mBEEF predicts that Ti3HfCN3 in P4/mmm has a cell volume per atom of 10.2 Å^3/atom.